Simulation summary

According to r2SCAN+rVV10, Ag$_{5}$Cl$_{8}$ (No. 12) has a density of states at the Fermi level of 0.44 per eV per atom.
At the DFT (r2SCAN) level, Nb$_{5}$Ru$_{6}$In (No. 10) shows a density of states at the Fermi level of 0.82 per eV per atom.
At the DFT (r2SCAN) level, Pt6CdSn (P4/mmm) shows a density of states at the Fermi level of 0.75 per eV per atom.
At the DFT (r2SCAN) level, FeCo3Ge (Cmcm) shows a density of states at the Fermi level of 0.52 per eV per atom.
According to DFT (r2SCAN), MnCoSn$_{4}$ (No. 87) has a density of states at the Fermi level of 0.22 per eV per atom.
At the r2SCAN+rVV10 level, Ba$_{2}$Ca$_{4}$Bi$_{3}$F$_{2}$ (No. 139) shows a density of states at the Fermi level of 0.33 per eV per atom.
At the DFT (r2SCAN) level, Ca4AlSn3 (Pmm2) shows a density of states at the Fermi level of 0.25 per eV per atom.
At the DFT (r2SCAN) level, Rh$_{2}$PtB$_{2}$ (No. 9) shows a density of states at the Fermi level of 0.30 per eV per atom.
At the DFT (r2SCAN) level, TiPt$_{5}$Zn$_{2}$ (No. 139) shows a density of states at the Fermi level of 0.50 per eV per atom.
According to DFT (r2SCAN), Nb$_{14}$VSn (No. 123) has a density of states at the Fermi level of 1.12 per eV per atom.
According to DFT (r2SCAN), Ti$_{3}$Zn$_{4}$Ga$_{2}$ (No. 12) has a density of states at the Fermi level of 0.47 per eV per atom.
According to DFT (r2SCAN), Mg$_{4}$Au$_{3}$Bi (No. 166) has a density of states at the Fermi level of 0.26 per eV per atom.
At the DFT (r2SCAN) level, Y$_{5}$Sn$_{3}$S (No. 193) shows a density of states at the Fermi level of 0.47 per eV per atom.
At the DFT (r2SCAN) level, Li$_{5}$Ca$_{7}$Sn$_{11}$ (No. 63) shows a density of states at the Fermi level of 0.29 per eV per atom.
At the DFT (r2SCAN) level, Sc$_{7}$C$_{2}$Cl$_{10}$ (No. 12) shows a density of states at the Fermi level of 0.23 per eV per atom.
At the DFT (r2SCAN) level, LaRhN (P42/mmc) shows a density of states at the Fermi level of 0.31 per eV per atom.
According to DFT (r2SCAN), NbRuRhIr (No. 47) has a density of states at the Fermi level of 0.69 per eV per atom.
According to r2SCAN+rVV10, LaIrIn$_{2}$Te (No. 123) has a density of states at the Fermi level of 0.19 per eV per atom.
At the DFT (r2SCAN) level, Nb$_{4}$FeSi (No. 97) shows a density of states at the Fermi level of 0.77 per eV per atom.
According to DFT (r2SCAN), Sr2Ni3CuSn4 (P-4m2) has a density of states at the Fermi level of 0.49 per eV per atom.
At the DFT (r2SCAN) level, GdRh$_{3}$ (No. 194) shows a density of states at the Fermi level of 0.83 per eV per atom.
According to DFT (r2SCAN), Ca$_{4}$Ga$_{3}$Ge (No. 25) has a density of states at the Fermi level of 0.50 per eV per atom.
According to DFT (r2SCAN), Pd$_{3}$Sb$_{2}$Se$_{2}$ (No. 12) has a density of states at the Fermi level of 0.28 per eV per atom.
According to DFT (r2SCAN), Sc2Cr4Si5 (Ibam) has a density of states at the Fermi level of 0.51 per eV per atom.
According to r2SCAN+rVV10, Tl2Te2Se3 (C2/m) has a density of states at the Fermi level of 0.30 per eV per atom.
According to DFT (r2SCAN), YZn (No. 62) has a density of states at the Fermi level of 0.64 per eV per atom.
According to DFT (r2SCAN), LaTa$_{2}$Ir$_{2}$ (No. 139) has a density of states at the Fermi level of 0.64 per eV per atom.
According to DFT (r2SCAN), IrPdIn$_{2}$ (No. 123) has a density of states at the Fermi level of 0.22 per eV per atom.
At the DFT (r2SCAN) level, Rh8In (I4/mmm) shows a density of states at the Fermi level of 1.38 per eV per atom.
According to DFT (r2SCAN), CeIr2P2 (P4/nmm) has a density of states at the Fermi level of 0.52 per eV per atom.
According to DFT (r2SCAN), Sr$_{3}$Al$_{2}$SnSi (No. 44) has a density of states at the Fermi level of 0.28 per eV per atom.
According to DFT (r2SCAN), MnFeAl2 (I4/mmm) has a density of states at the Fermi level of 0.47 per eV per atom.